Crystal & Symmetry & System & Functional & Remark & Result \\
\hline
trigonal La$_{6}$FeGe$_{2}$S$_{14}$(10-10) & P3, No. 143 & terminated by half a plane of Fe, with S beneath, from the bulk band edges & DFT (r2SCAN) & - & ionization energy 4.40 eV \\
zinc blende InAs & - & Mo dopant on an In site, in the growth that favours it most & r2SCAN+rVV10 with HSE06 band edges & further charges may be stable & formation energy with Fermi level in mid gap 1.85 eV \\
monoclinic Lu$_{2}$Ti$_{4}$O$_{11}$ & C2/c, No. 15 & Sm dopant on a Lu site, in the growth that favours it most & r2SCAN with HSE06 band edges & further charges may be stable & formation energy with Fermi level in mid gap 0.27 eV \\
Y$_{0.533}$La$_{0.467}$Ir$_{3}$B$_{2}$ & P6/mmm, No. 191 & random alloy & DFT (r2SCAN) & - & mixing energy 5.1 meV/atom; interaction parameter 0.123 eV per shared site; density 14.44 g/cm³; volume above Vegard's law 0.1 % \\
tetragonal InAlN$_{2}$ & I-42d, No. 122 & - & r2SCAN with HSE06 band edges & - & p type limit above valence band 0.25 eV; n type limit below conduction band -1.59 eV \\
Sc6TeO12 & R-3 & interstitial Sc, in the growth that favours it most & r2SCAN with HSE06 band edges & further charges may be stable & formation energy with Fermi level at valence band top (charge +3) -3.65 eV; formation energy with Fermi level at valence band top (charge +1) 3.13 eV \\
monoclinic GaAl$_{7}$N$_{8}$ & Cm, No. 8 & neutral Ga monovacancy, Ga-rich & DFT (r2SCAN) & - & defect formation energy 7.54 eV \\
cubic InGa$_{3}$As$_{4}$ & P-43m, No. 215 & neutral As monovacancy, As-rich & r2SCAN+rVV10 & - & defect formation energy 3.11 eV \\
orthorhombic Sc$_{4}$S$_{3}$(010) & Cmmm, No. 65 & Sc$_{2}$S-terminated, with Sc$_{2}$S$_{2}$ beneath & DFT (r2SCAN) & - & work function 2.94 eV \\
Y0.5La1.5O3 & Ia-3 & random alloy & DFT (r2SCAN) & - & energy of formation -3.71 eV/atom \\
BeSe$_{0.754}$Te$_{0.246}$ & F-43m, No. 216 & random alloy & DFT (r2SCAN) & - & energy of formation -0.79 eV/atom \\
rhombohedral Sn$_{2}$SeS & R3m, No. 160 & - & r2SCAN+rVV10 & - & states at Fermi level with spin-orbit coupling 0.04 per eV per atom \\
monoclinic YIn$_{3}$S$_{6}$ & P2$_{1}$/m, No. 11 & self-trapped hole & DFT (r2SCAN) & - & trapping energy 0.15 eV; level above valence band 0.69 eV; distortion energy 0.54 eV \\
monoclinic Ta$_{5}$S$_{8}$ & C2/m, No. 12 & - & r2SCAN+rVV10 & - & exfoliation energy 27.0 meV/Å²; exfoliation energy 39 meV/atom; layer states at Fermi level 0.21 per eV per atom; layer work function 5.96 eV; layer thickness between outermost nuclei 9.55 Å \\
rhombohedral Ba$_{7}$CaIr$_{2}$O$_{12}$(01-12) & R32, No. 155 & terminated by 2 Ba (out of Ba$_{3}$Ca), with O beneath, from the bulk band edges & DFT (r2SCAN) & The ionisation energy lies outside the usual range, so it may be wrong & electron affinity 1.13 eV \\
SrRuO3 & P21/m & (11-1) surface, ending in O over O and Ru & DFT (r2SCAN) & - & filled surface states above valence top 0.32 eV; empty surface states below conduction bottom 0.10 eV; tensile surface stress averaged over directions 0.6 N/m \\